amorphous Si3N4 with areal densities of 4.3 × 10¹⁴ NH2/cm² and 4.3 × 10¹⁴ NH/cm², Zr atom (bonded to 4 Cl, and to 2 N of the surface) of intact adsorbed ZrCl4, coverage 0.86 per nm² / r²SCAN+rVV10 (remark: one small patch, and a learned potential made the glass; the surface is metastable, as it has a lower form) / minimum Zr–Cl bond length: 2.36 Å / distance from Zr to its farthest bonded Cl neighbor: 2.47 Å / minimum adsorbate–substrate bond length d(Zr–N): 2.34 Å / longest Zr–N bond length to the surface: 2.39 Å / z − z(top heavy atom of the adsorbate-free surface): 0.8 Å
hydroxylated alpha-phase Al2O3 (0001) with 15.3 × 10¹⁴ bridging OH groups per cm², Zr atom (in Cl3Zr; bonded to 3 Cl, and to 3 O of the surface) of the adsorbed product of the step O-H* + ZrCl4 → O-ZrCl3* + HCl, coverage 0.73 per nm² / r²SCAN+rVV10 (remark: the product may have lower forms) / minimum Zr–Cl bond length: 2.42 Å / distance from Zr to its farthest bonded Cl neighbor: 2.46 Å / minimum adsorbate–substrate bond length d(Zr–O): 1.98 Å / longest Zr–O bond length to the surface: 2.29 Å / z − z(top heavy atom of the adsorbate-free surface): 1.6 Å
bare RuAl(110), Zr atom (bonded to 4 Cl, and to Ru of the surface) of intact adsorbed ZrCl4, coverage 1.00 per nm² / r²SCAN+rVV10 / minimum Zr–Cl bond length: 2.52 Å / distance from Zr to its farthest bonded Cl neighbor: 2.65 Å / adsorbate–surface Zr–Ru bond length: 2.31 Å / z − z(top heavy atom of the adsorbate-free surface): 2.1 Å
dehydrated a-SiO2 surface carrying free OH groups (1.4 per nm²) alongside strained, exposed Si atoms, Zr atom (in Cl3Zr; bonded to 3 Cl, and to O of the surface) of reacted ZrCl4 (split into Cl3Zr (on O) and Cl (on Si)), coverage 0.69 per nm² / r²SCAN+rVV10 (remark: one small patch, and a learned potential made the glass; the surface is metastable, as it has a lower form; other products may be lower) / minimum Zr–Cl bond length: 2.33 Å / distance from Zr to its farthest bonded Cl neighbor: 2.35 Å / adsorbate–surface Zr–O bond length: 1.92 Å / z − z(top heavy atom of the adsorbate-free surface): 0.9 Å
clean NiSi(010) (Pnma setting, b the shortest axis), Zr atom (bonded to 4 Cl, and to 2 Si and 3 Ni of the surface) of intact adsorbed ZrCl4, coverage 0.89 per nm² / r²SCAN+rVV10 (remark: the thin slab distorts; the surface is metastable, as it has a lower form; a bond of the surface opens) / minimum Zr–Cl bond length: 2.40 Å / distance from Zr to its farthest bonded Cl neighbor: 2.68 Å / minimum adsorbate–substrate bond length d(Zr–Si): 2.80 Å / longest Zr–Si bond length to the surface: 3.04 Å / minimum adsorbate–substrate bond length d(Zr–Ni): 2.87 Å / longest Zr–Ni bond length to the surface: 3.01 Å
p(2×2) asymmetric-dimer reconstruction of clean Si(100), Zr atom (bonded to 4 Cl, and to 2 Si of the surface) of intact adsorbed ZrCl4, coverage 0.85 per nm² / r²SCAN+rVV10 (remark: partly dissociated, with a bond stretched by over 18%; at best metastable, as a reacted form is lower) / minimum Zr–Cl bond length: 2.36 Å / distance from Zr to its farthest bonded Cl neighbor: 2.78 Å / minimum adsorbate–substrate bond length d(Zr–Si): 2.74 Å / longest Zr–Si bond length to the surface: 2.75 Å / z − z(top heavy atom of the adsorbate-free surface): 2.0 Å
bare Rh(111), Zr atom (bonded to 4 Cl, and to 4 Rh of the surface) of intact adsorbed ZrCl4, coverage 1.01 per nm² / r²SCAN+rVV10 / minimum Zr–Cl bond length: 2.51 Å / distance from Zr to its farthest bonded Cl neighbor: 2.57 Å / minimum adsorbate–substrate bond length d(Zr–Rh): 2.35 Å / longest Zr–Rh bond length to the surface: 3.24 Å / z − z(top heavy atom of the adsorbate-free surface): 2.2 Å